First-principles data

PBE+D3(BJ) predicts that Cu2PbP2Cl2 in Fmm2 has a density of 5.029 g/cm³, a mean distance to the nearest neighbour of 2.326 Å, a lattice constant a of 6.680 Å, a lattice constant b of 6.760 Å, a lattice constant c of 13.66 Å and a mean distance from the Pb site to its 4 nearest neighbours of 2.810 Å.
PBE+D3(BJ) gives TaSnS4 in P-6m2 a density of 5.832 g/cm³, a mean distance to the nearest neighbour of 2.535 Å, a lattice constant a of 3.431 Å, a lattice constant c of 11.95 Å and a mean distance from the Ta site to its 6 nearest neighbours of 2.501 Å.
PBE predicts that CuZnGe2O6 in R3 has a density of 6.169 g/cm³, a mean distance to the nearest neighbour of 1.920 Å, a lattice constant a of 5.089 Å, a lattice constant c of 13.33 Å and a mean distance from the Ge site to its 6 nearest neighbours of 1.953 Å.
PBE predicts that CaSc2HfO6 in R32 has a density of 5.343 g/cm³, a mean distance to the nearest neighbour of 2.038 Å, a lattice constant a of 5.614 Å, a lattice constant c of 13.82 Å and a mean distance from the Sc site to its 6 nearest neighbours of 2.109 Å.